First-principles data

GGA-PBEsol run on C diffusion along the coincidence interface of Rh(111) with TiN(001), 16:11 heterointerface supercell, azimuthal angle 4.3°, misfit strain of 2.4% and -0.8% accommodated in TiN (remark: the same calculation in r2SCAN missed its lab check; an idealized interface) finished: segregation energy relative to the most stable site in bulk Rh (negative = favourable) = -0.85 eV
HSE run on C interstitial near the nitrided SiO2/4H-SiC interface on the polar faces, 5.6 Å into the amorphous SiO2 from interface 1, the Si face, (0001), of 4H-SiC against nitrided SiO2, bonded to 1 O + 1 Si at charge +2, bonded to 1 O + 2 Si at charge -1 (remark: one site in one model; one charge is only metastable; includes a wider rearrangement of the stack; not converged with the cell's size; this method missed its lab check; includes rebonding) finished: optical transition level for charge +2 → +1 above EV of 4H-SiC = 2.78 eV, structural relaxation energy after vertical charging, q = +2 to q = +1 = 3.19 eV, mass-weighted distortion ΔQ (+2/+1) = 11.3 amu^½ Å
PBEsol on r2SCAN geometries run on hexagonal niobium mononitride (NbN) (P-6m2, no. 187), zirconium diffusion via vacancies, replacing niobium, with a niobium-site vacancy as its partner (remark: not checked against measurements; activation energies built on it missed their lab check) finished: migration barrier within the (001) plane = 3.14 eV, upper limit on the migration energy for diffusion in all three dimensions = 3.29 eV, energy of the highest solute–vacancy exchange transition state above the lowest-energy solute–vacancy pair = 2.47 eV
r²SCAN run on a-In–Ga–Zn–O with cation ratio In:Ga:Zn = 4:1:1, O atom (bonded to 3 In and 1 Zn; 3.30 Å from the defect) at interstitial H (charge -1; as a hydroxyl; nearest metals Zn at 2.4 Å, In at 2.7 Å, In at 3.1 Å, Ga at 3.1 Å and Ga at 3.2 Å) (remark: such values missed their lab check; a learned potential made the glass; it may ionize in a larger cell; metals trap two of the electrons, and in HSE06 such forms are almost never as stable as charge +1; includes a lasting rearrangement of the glass) finished: nuclear quadrupole coupling constant C_Q of ¹⁷O = 2.46 MHz, quadrupolar asymmetry parameter ηQ = 0.86
r2SCAN+rVV10//rev-vdW-DF2 run on NbCl5 on the CH3-modified NbSi2(10-12) slab (silicon termination, initial CH3 surface density 6.5 per nm²), in-plane cell area 1.53 nm² (remark: the same calculation in rev-vdW-DF2 missed its lab check on clean surfaces; the surface itself rearranges; includes a transfer of charge that depends on the cell, and is probably overstated; may include a further rebuilding of the surface) finished: adsorption energy E_ads (negative = bound) = -1.10 eV
rev-vdW-DF2 run on the reaction MoCp2Cl2* → MoCp2Cl* + Cl* on Mo(110) precovered with 11.4 O per nm², 1.75 nm² cell (remark: this method missed its lab check on clean surfaces' barriers; the layer has a lower arrangement that the search missed; the barrier may be far too high, as the path may not begin at the reactant's lowest pose; the layer rearranges into a higher form than its reference, and a lower one may exist; no saddle was found on the path) finished: peak energy of the proposed reaction pathway with respect to the adsorbed reactant = 0.64 eV
RPBE//r2SCAN+rVV10 run on clean (110) surface of InP, reaction Si2Cl6 → SiCl3* + SiCl3* (dissociative adsorption; SiCl3 = trichlorosilyl), A = 1.47 nm² per surface cell (remark: not checked against measurements) finished: E_rxn (product vs. separated reactants) = -0.04 eV
harmonic transition-state theory on RPBE//rev-vdW-DF2 run on reaction Mo((CH3)3CN)2(N(CH3)2)2* → Mo(CH3C(CH2)(CH3)N)((CH3)3CN)(N(CH3)2)2* + H* on Si-terminated tetragonal MoSi2(112) precovered with 1.8 (CH3)3CN per nm², in-plane cell area 1.65 nm² (remark: the surface itself rearranges; may be too fast, as any rise to the separated fragments isn't counted; the reactant is unbound in this method, so this means little) finished: base-10 logarithm of the forward reaction rate constant in s⁻¹ at 200 °C = -7.8, base-10 logarithm of the forward reaction rate constant in s⁻¹ at 300 °C = -4.1, base-10 logarithm of the forward reaction rate constant in s⁻¹ at 400 °C = -1.5
ωB97X-D3(BJ) run on gaseous MoH(CH2CHCHCH2)2(SiH3) finished: μ_tot = 2.28 D
PBEsol on HSE06 geometries run on monoclinic IGZO (InGaZnO4) (P2/m, no. 10), zinc–tungsten complex (Zn(Ga)–W(In)), Ga/Zn row ordering, q = +1, S = 1/2, In site (6 × O, mean distance 2.19 Å), ~C1 symmetry finished: spin population summed over all Ga atoms = 0.01 electrons, spin population summed over all In atoms = 0.06 electrons, spin population summed over all O atoms = 0.26 electrons, spin population summed over all W atoms = 0.65 electrons, spin population summed over all Zn atoms = 0.01 electrons
r2SCAN ΔSCF run on diamond-cubic Ge (Fd-3m), C on Ge's site next to In on Ge's site, at the measured lattice, charge -1, atom: In with 1 C at 2.27 Å and 3 Ge at 2.60 to 2.61 Å, part of the defect (remark: such values missed their lab check, which had only other elements; one k-point can split like atoms by about 0.3 eV) finished: ΔEB(In 3d) relative to In_Ge (q = -1) = 0.26 eV, In 3d initial-state CLS vs. In_Ge (q = -1) = 0.17 eV, final-state contribution to the In 3d core-level shift relative to In on the Ge site in charge state -1 = 0.09 eV
r2SCAN+rVV10 on rev-vdW-DF2 geometries run on β-Si3N4(0001) substrate with 6.0 OH sites/nm² and 6.0 NH sites/nm², ordered monolayer of the silanetriol C12H25F3O3Si (O-H* + R-Si(OH)3 → O-Si(OH)2R* + H2O, R = 12,12,12-trifluorododecyl) (remark: this kind of calculation missed its lab check; the silanes aren't cross-linked) finished: most favorable packing density by energy per molecule (2 or 4) = 2.00 molecules/nm²
rev-vdW-DF2 run on hydroxylated α-cristobalite SiO2(101) (single silanols, 4.9 OH/nm²), band of the O-H stretch of hydrogen-bonded OH bonded to Hf and Si (one mode per cell) at the reacting site before the step O-HfCl3* + MeOH → O-HfCl2(OMe)* + HCl (earlier: HfCl4 binds at O-H and loses Cl as HCl), in-plane cell area of 1.6 nm² finished: average interatomic distance in the bonds that stretch = 0.990 Å
RPBE run on chlorine interfacial diffusion at the coincidence-lattice interface of Rh(111) against N-terminated WC-type TaN(0001), 16:13 heterointerface supercell, azimuthal angle 13.9°, misfit strain of 1.5% and 1.5% accommodated in TaN (remark: the same calculation in r2SCAN missed its lab check; an idealized interface) finished: segregation energy relative to the most stable site in bulk Rh (negative = favourable) = -1.83 eV
r2SCAN+rVV10 run on a single Ta adatom on Pt(111) under 1.5% of biaxial compression (remark: the program warned about an electronic state) finished: shortest distance to an Pt atom at the most stable adsorption site = 2.36 Å, adatom height at the lowest-energy site, relative to the outermost atom of the clean surface = 1.76 Å, Bader charge in the most favourable adsorption site = 1.43 e, adatom local spin magnetic moment, magnitude, by Hirshfeld analysis at the energetically most favorable site = 0.00 μB, hcp-site energy referenced to the fcc site = 0.038 eV
r²SCAN run on a-InZnO (In:Zn = 5:1), In atom (bonded to 6 O; 3.18 Å from the defect) at two interstitial H from a split H2 (charge 0; as one H on metal and a hydroxyl; the metals nearest to either H are In at 1.8 Å, Zn at 2.3 Å, In at 2.6 Å, In at 2.8 Å and In at 3.2 Å) (remark: such values missed their lab check, which had only other elements; a learned potential made the glass) finished: nuclear quadrupole interaction constant C_Q(¹¹⁵In) = -254 MHz, quadrupolar asymmetry parameter ηQ = 0.26
r2SCAN on PBEsol geometries run on orthorhombic rhodium silicide (RhSi) (Pnma, no. 62), antisite disorder, chemical long-range order 0.50 on a scale from 0 for random to 1 for ordered (remark: the lattice partly rebuilt itself on relaxing; a cell changed shape, which a film might not allow; not fully relaxed) finished: approximate Si share of the projected DOS at the Fermi level = 13 %, approximate Rh share of the projected DOS at the Fermi level = 87 %
ωB97M(2) with measured sublimation enthalpies run on reaction Co(iPr-amd)2(g) + 8 O3(g) → Co(s) + 12 CO2(g) + 4 HCN(g) + 15 H2(g), iPr-amd: N,N'-diisopropylacetamidinate (remark: the same calculation in ωB97M-V missed its lab check) finished: enthalpy of reaction at 298 K = -55.67 eV
HSE06 ΔSCF on r2SCAN+rVV10 geometries run on clean rutile TiO2(110), C atom (in C2H6Al; bonded to 3 H and Al; C-Al 1.98 Å) of the adsorbed product of the step AlMe3 → AlMe2* + Me*, coverage 0.87 × 10¹⁴ cm⁻² (remark: its lab check passed, but had no case like this; the product may have lower forms) finished: C 1s binding energy (referenced to the vacuum level of the adsorbate-free surface, calibrated to one measured line) = 288.78 eV
HSE06 on r2SCAN geometries run on Zn2SnO4 (P4122) with Mo on 6.25% of the Zn sites (1.5×10²¹ cm⁻³), periodic array of neutral dopants, site beside 6 O, at the undoped r2SCAN lattice, no spin-orbit coupling (remark: not checked against measurements) finished: computed majority-spin in-gap impurity band centroid above the valence band edge = 2.02 eV, computed lowest energy of the dopant-induced majority-spin band in the gap, referenced to the top of the valence band = 1.85 eV, computed energy from the top of the valence band to the top of the majority-spin impurity band within the bandgap = 2.14 eV, filling fraction of the dopant-induced majority-spin band in the gap = 100 %, degree of localisation on Mo of the majority-spin impurity band in the gap = 78 %, combined contribution of the sites adjacent to the Mo dopant to the spin-majority defect band in the gap = 14 %
r²SCAN run on CuAu-type GaInAs2, substitutional sulfur on the arsenic site, ordered alloy, lowest-energy configuration for each charge state (remark: not checked against measurements) finished: lowest principal value of the defect elastic dipole, q = +1, Fermi energy at the valence-band maximum (expansion positive) = -2.4 eV, P2 (principal elastic dipole components ordered P1 ≤ P2 ≤ P3, positive = expansive), q = +1, EF = E_VBM = -0.3 eV, largest principal value of the elastic dipole tensor in charge state +1 with the Fermi level at the VBM (positive for lattice expansion) = 0.8 eV
r2SCAN ΔSCF on r2SCAN+rVV10 geometries run on hydroxylated wurtzite ZnO(0001), with 5.6 bridging OH per nm², surface Zn atom (bonded to 4 O, and to O of the adsorbate; 1.1 Å below the adsorbate-free surface's top heavy atom; one of 2 alike) beside the adsorbed product of the step OH* + EtOH → OEt* + H2O, coverage 0.92 per nm² (remark: the slab has an unscreened polarization field; the product may have lower forms) finished: final-state (screening) contribution to the Zn 2p3/2 binding energy shift from the substrate line = 0.29 eV
r2SCAN+rVV10 run on amorphous HfO2, one triplet O2 molecule, at one cell's bottleneck, in a ring of 4 Hf and 4 O atoms, centred 1.64 Å from the nearest atom of the undisturbed glass, closest contact O to O 2.11 Å, at the transition state (remark: a learned potential made the glass; bonds of the glass change; the search can miss sites where the gas takes an electron or reacts; for the intact gas, which may also react with the glass; the gas is partly an ion, which semilocal DFT favours; some of the gas's spin passes to the glass; a lower path may be missing) finished: QTAIM charge of the molecule = -0.54 e, ratio of the molecule's spin magnetic moment to its gas-phase value = 0.70, bond distance within the molecule = 1.304 Å, maximum host-atom displacement = 1.19 Å, strain energy of the glass network = 1.90 eV
r2SCAN+rVV10 run on bare MgO(100), ligand transfer O* + PCl3 → O-PCl2* + Cl*, which hands Cl to a top Mg atom (originally bonded to 5 O), 1.41 nm² cell (remark: not checked against measurements; a higher saddle may lie on the way; the saddle covers only a later part of the step; the saddle covers only part of the step; the saddle may be that of another motion) finished: reverse activation barrier, Ea,rev = 0.06 eV
rev-vdW-DF2 run on CHCHCH–TiSi2(131) adsorption system (Strukturbericht C54 substrate, Si/Ti termination, Miller indices in the a < b < c setting) finished: q_Bader(ads) = -1.88 e, work function change upon adsorption at one adsorbate per 1.11 nm² = -0.22 eV, highest harmonic vibrational frequency of the adsorbate = 3073 1/cm
B3LYP-D4/C-PCM run on SiO2 model cluster Si(OH)2F-OSiH3 at the second intermediate of its silicon–oxygen bond cleavage by H3PO4 in aqueous medium, 6 further explicit waters, etchant at 1 mol/L, associative path; at this point: adduct finished: r(Si–O_leaving) = 1.970 Å
optB88-vdW//rev-vdW-DF2 run on the reaction SiH3N(CH3)2* → N(CH3)2* + SiH3* on Si-terminated IrSi(011) (axes b < a < c) precovered with 2.5 CH2CHCH2 per nm², 1.57 nm² cell (remark: the same calculation in rev-vdW-DF2 missed its lab check on clean surfaces' barriers; the layer rearranges into a higher form than its reference, and a lower one may exist; the path may rise further; any barrier to entering the layer is left out; only an estimate, as no saddle converged) finished: apparent activation energy relative to the gas-phase reactant = -0.20 eV
r²SCAN run on gallium(III) nitride (GaN), beryllium–lithium complex (Be(i)–Li(Ga)), μ_tot(q = +1) = 1 μB, μ_tot(q = 0) = 0 μB (remark: it has rearranged away from the named sites; the same atoms are lower as another defect; one charge would lose its carrier to a band; depends on the cell's size) finished: total mass-weighted distortion ΔQ (+1/0) = 0.90 amu^½ Å, ΔR_max between charge states +1 and 0 = 0.09 Å
PBE0-D3(BJ)//ωB97X-D3(BJ) run on gaseous V(NtBu)F3, name: (tert-butylimido)trifluorovanadium (remark: not checked against measurements) finished: vertical electron affinity = 1.13 eV, electron affinity E(optimized neutral) − E(optimized anion) = 1.98 eV, anion vertical detachment energy = 2.76 eV
transition-state theory on r2SCAN+rVV10 run on a-ZrSiO4, one H2 molecule, at one cell's bottleneck, in a ring of 2 Zr, 3 Si and 5 O atoms, centred 1.96 Å from the nearest atom of the undisturbed glass, closest contact H to O 2.12 Å (remark: not checked against measurements; a learned potential made the glass; uncertain by an order of magnitude or more; a real film may be far more permeable) finished: log10 of that cell's dilute-gas permeability in mol/(m s Pa) at 25 °C = -29.9, log10 of that cell's dilute-gas permeability in mol/(m s Pa) at 200 °C = -23.9, log10 of that cell's dilute-gas permeability in mol/(m s Pa) at 400 °C = -20.9, log10 of that cell's dilute-gas permeability in mol/(m s Pa) at 900 °C = -17.7
TASK on r2SCAN geometries run on P42/mnm phase of SnO2 containing 1.1×10²¹ iodine atoms per cm³ in place of 2.08% of its oxygen atoms, periodic array of neutral dopants, undoped r2SCAN lattice, site symmetry m, no SOC (remark: the same calculation in HSE06 missed its lab check; another form is close in energy, and other methods may prefer it) finished: m*_opt (electrons) = 0.415 m₀, unscreened Drude plasma energy = 1.95 eV
r2SCAN on HSE06 geometries run on hexagonal boron nitride, vacancy–beryllium complex (V(N)–Be(B)), at the measured lattice, charge -1, spin 1/2, about C2v symmetry, nucleus: B with 3 N at 1.40 to 1.46 Å, 2.59 Å from the atom with the most spin, mean of 2 alike (remark: in a test radical the isotropic part was over 25% off the all-electron value) finished: ¹¹B Fermi contact term A_iso = 2.77 MHz, axial part b of the boron-11 hyperfine tensor (where A∥ = a + 2b) = 1.27 MHz